wurtzite AlN (space group P63mc), As on Al's site, charge -2, atom: Al with 5 N at 1.93 to 2.08 Å, 4.6 Å from the defect
functional: r²SCAN ΔSCF
remark: such values missed their lab check, which had only other elements
core-level Al 2p binding-energy shift (relative to the perfect crystal): -0.81 eV
initial-state part of the Al 2p shift (relative to the perfect crystal): -0.68 eV
final-state (screening) part of the Al 2p shift (relative to the perfect crystal): -0.13 eV

free pair of neutral beryllium and oxygen atoms, projectile: Be, target: O at rest, energy: lab frame, scattering: classical, potential: repulsive part, state: lowest found
functional: scalar-relativistic r²SCAN
remark: not checked against measurements
nuclear stopping cross section (at 156 eV): 77.7 eV Å²
nuclear stopping cross section (at 469 eV): 99.4 eV Å²
nuclear stopping cross section (at 1563 eV): 115 eV Å²
nuclear stopping cross section (at 4690 eV): 107 eV Å²

the intermediate in the aqueous cleavage of the Si-O bond of Si(CH3)3-OSi(CH3)3 by OH⁻, 3 further explicit waters, etchant at 1 mol/L, associative path; at this point: adduct
functional: ωB97M-V/SMD//B3LYP-D4
Si-O Wiberg bond order (bond to the leaving group): 0.48
intrinsic atomic orbital charge on the central Si: 1.51 e
intrinsic atomic orbital charge on the leaving O: -1.00 e

reaction of OH⁻ with Si(OSiH3)(GeH3)2-GeH3 in water, breaking the Si–Ge bond (cluster model of native-oxide-covered SiGe), 3 additional explicit H₂O, etchant at 1 mol L⁻¹, associative reaction path
functional: LC-ωPBE-D3(BJ)/SMD//B3LYP-D4
remark: this method missed its lab check
Gibbs energy of the reactant complex relative to the separated reactants (25 °C): 35.7 kJ/mol
Gibbs energy of the first intermediate relative to the separated reactants (adduct, 25 °C): 18.0 kJ/mol
Gibbs energy of the second transition state relative to the separated reactants (Si-Ge breaks, 25 °C): 29.3 kJ/mol
Gibbs energy of the second intermediate relative to the separated reactants (with the bond broken and a new group on the center, 25 °C): 9.3 kJ/mol
Gibbs energy of the third transition state relative to the separated reactants (H transfer, 25 °C): 11.8 kJ/mol
Gibbs energy of the product complex relative to the separated reactants (25 °C): -86.0 kJ/mol

indium gallium oxide (amorphous, 3 In per 1 Ga), In atom (bonded to 7 O; to 6 O without the defect; 3.54 Å from the defect) at interstitial H (charge -1; as a hydroxyl; nearest metals In at 2.6 Å, In at 2.6 Å, In at 2.6 Å, In at 2.8 Å and In at 3.1 Å)
functional: LAK on r²SCAN geometries
remark: such values missed their lab check, which had only other elements; a learned potential made the glass; it may ionize in a larger cell; metals trap two of the electrons, and in HSE06 such forms are almost never as stable as charge +1; includes a lasting rearrangement of the glass
quadrupole coupling C_Q of ¹¹⁵In: 155 MHz

free pair of neutral scandium and tin atoms, lowest-energy state found, zero impact parameter, as a function of c.m. collision energy
functional: scalar-relativistic r²SCAN
remark: not checked against measurements
distance of closest approach (at 1000 eV): 0.605 Å
distance of closest approach (at 3000 eV): 0.4154 Å

TiN(001)/a-ZrO2/TiN(001) MIM structure with 5.2 added oxygen atoms per nm², model's 2 O atoms bonded to two Ti and two Zr in the amorphous ZrO2 in a stack
functional: PBEsol on r²SCAN geometries
remark: atoms' shifts narrowly missed their lab check; one small model of the interface; the shift's zero is unsure by a few tenths of an eV
mean initial-state O 1s binding-energy shift (relative to the mean line 3 to 5.5 Å from the metal in the amorphous ZrO2): 0.17 eV
lowest initial-state O 1s binding-energy shift (relative to the mean line 3 to 5.5 Å from the metal in the amorphous ZrO2): 0.16 eV
highest initial-state O 1s binding-energy shift (relative to the mean line 3 to 5.5 Å from the metal in the amorphous ZrO2): 0.19 eV

(2×1) Si(100) with H on every dimer atom, one each, after 6.8 nm⁻² of the H is displaced by F, 1.18 nm² surface cell
functional: r²SCAN+rVV10
remark: from a provisional projection
mean ICOHP of the intact back bonds to Si before the modification (surface Si bonded to 1 F of the added atoms): -5.35 eV
mean ICOHP of the intact back bonds to Si after the modification (surface Si bonded to 1 F of the added atoms): -5.50 eV

gallium zinc oxide (amorphous, 1 Ga per 5 Zn), Zn atom (neighbours O at 1.89, 1.97 and 2.04 Å; nearest metal Ga at 2.61 Å; 2.54 Å from the defect) at an O vacancy holding one H (charge 0; as H on metal; the missing O was bonded to 2 Ga and 1 Zn; nearest metals Ga at 1.9 Å, Ga at 2.0 Å, Ga at 2.5 Å, Zn at 2.5 Å and Zn at 3.1 Å)
functional: DFT-r2SCAN
remark: not checked against measurements; a learned potential made the glass; the isotropic part lacks core polarization; this form is never the stable one in HSE06
isotropic ⁶⁷Zn hyperfine coupling: 105 MHz
principal ⁶⁷Zn hyperfine value (smallest in size): 92.0 MHz
principal ⁶⁷Zn hyperfine value (middle in size): 106 MHz
principal ⁶⁷Zn hyperfine value (largest in size): 116 MHz

reaction ZnH(OH)(g) + e⁻ → Zn(OH)⁺(g) + H⁻(g) + e⁻
functional: r²SCAN-D4//ωB97X-D3(BJ)
remark: not checked against measurements
thermochemical threshold energy at 0 K: 11.58 eV

α-Al2O3 (space group R-3c), C on Al's site next to a vacancy of O, charge 0, spin 1/2, about C1 symmetry, nucleus: Al with 6 O at 1.81 to 2.03 Å, 2.4 Å from the atom with the most spin
functional: DFT-HSE06
remark: this charge is never the stable one; the isotropic part lacks core polarization
isotropic ²⁷Al hyperfine coupling a: 19.1 MHz
axial ²⁷Al hyperfine coupling b (A∥ = a + 2b): 1.19 MHz

reaction AlH3(N(CH3)3)* → AlH2(N(CH3)3)* + H* on Al/Ni-terminated NiAl(110) precovered with 22.4 Ni per nm², surface cell area 0.94 nm²
functional: harmonic transition-state theory on rev-vdW-DF2
remark: this method missed its lab check on clean surfaces' barriers; a bond is so stretched that an adsorbate may be little more than its pieces; an adsorbed state may be short-lived; it may split as it lands; may be too fast, as any rise to the separated fragments isn't counted
log10 of the forward rate constant in s⁻¹ (200 °C): 13.0
log10 of the forward rate constant in s⁻¹ (300 °C): 13.1
log10 of the forward rate constant in s⁻¹ (400 °C): 13.1